θ-CuAl2 (-5 -3 4)/(-3 2 1) 31° asymmetric GB by r²SCAN + Landauer transport (remark: this method missed its lab check on pure metals' clean boundaries) => resistance-area product 0.999 fΩ m², mean electron reflectance with the (-5 -3 4) grain as the incident side 49.4 %, mean electron reflectance with the (-3 2 1) grain as the incident side 47.8 %, Landauer conductance per unit area 0.4866 ×10¹⁵ S/m²
Σ5 (740)/(810)[001] asymmetric tilt grain boundary in fcc Cu by r²SCAN + Landauer transport (remark: this method missed its lab check) => resistance-area product 0.196 fΩ m², mean electron reflectance with the (740) grain as the incident side 19.7 %, mean electron reflectance with the (810) grain as the incident side 16.8 %, Landauer conductance per unit area 0.9315 ×10¹⁵ S/m²
asymmetric 52.2° grain boundary (3 -4 0)/(2 -11 10) (Σ75) in bcc Ta by PBEsol+SOC + Landauer transport (remark: the same calculation in r2SCAN missed its lab check; may depend on the cell's size; may not be converged) => resistance-area product 0.759 fΩ m², 1 − T̄ (T̄ = mean electron transmission probability) 57.1 %, Landauer conductance per unit area 0.7519 ×10¹⁵ S/m²
hcp Ru(0001) (bottom) / PtSi(010) in the MnP structure (top), bottom layer named first, 16:3 surface-cell coincidence, residual strain ≤ 2.5%, close-packed rows at 8° to those of the preceding crystal by r²SCAN + Landauer transport (remark: this method missed its lab check on sharp joins of pure metals; an idealized interface; a lower structure may exist) => resistance-area product 2.30 fΩ m², average probability that an electron coming from the lower Ru is reflected 84.4 %, mean R for electrons entering the interface from the upper PtSi 37.2 %, Landauer conductance per unit area 0.2641 ×10¹⁵ S/m²
Σ11 (113)[1-10] symmetric tilt grain boundary in CsCl-type RuAl by LAK + Landauer transport (remark: the same calculation in r2SCAN missed its lab check on pure metals' clean boundaries) => resistance-area product 0.667 fΩ m², 1 − T̄ (T̄ = mean electron transmission probability) 47.0 %, Landauer conductance per unit area 0.7041 ×10¹⁵ S/m²
Σ17(530)[001] STGB in fcc Au by PBEsol+SOC + Landauer transport (remark: the same calculation in r2SCAN missed its lab check) => resistance-area product 0.195 fΩ m², 1 − T̄ (T̄ = mean electron transmission probability) 14.9 %, Landauer conductance per unit area 0.7612 ×10¹⁵ S/m²
asymmetrical tilt boundary (-1 5 -4)/(-1 2 -1) in face-centered cubic iridium, tilt axis [111], misorientation 19.1° by PBEsol + Landauer transport (remark: the same calculation in r2SCAN missed its lab check) => resistance-area product 0.594 fΩ m², mean electron reflectance with the (-1 5 -4) grain as the incident side 54.6 %, mean electron reflectance with the (-1 2 -1) grain as the incident side 54.3 %, Landauer conductance per unit area 0.9164 ×10¹⁵ S/m²
Σ41 (338)[1-10] symmetric tilt grain boundary in bcc Nb by LAK + Landauer transport (remark: the same calculation in r2SCAN missed its lab check) => resistance-area product 0.661 fΩ m², 1 − T̄ (T̄ = mean electron transmission probability) 55.3 %, Landauer conductance per unit area 0.8361 ×10¹⁵ S/m²